Calculated properties

Within r2SCAN ΔSCF, Be on Si's site next to O on C's site in 4H-SiC (P63mc) (4H polytype, charge 0, on the C site with 4 Si at 1.88 to 1.90 Å and the Si site with 4 C at 1.88 to 1.89 Å, atom: O with 3 Si at 1.86 Å, part of the defect) (remark: such values missed their lab check) is found to have a core-level O 1s binding-energy shift (relative to O on C's site at charge +2) of -1.00 eV, an initial-state part of the O 1s shift (relative to O on C's site at charge +2) of -1.47 eV and a final-state (screening) part of the O 1s shift (relative to O on C's site at charge +2) of 0.47 eV.